Computed values

Q: What does PBEsol give for a neutral Ni vacancy (14-fold site) in AlTlNi₆N₂ in P4/mmm (40-atom supercell, elemental reference states)?
A: The formation energy is 0.80 eV.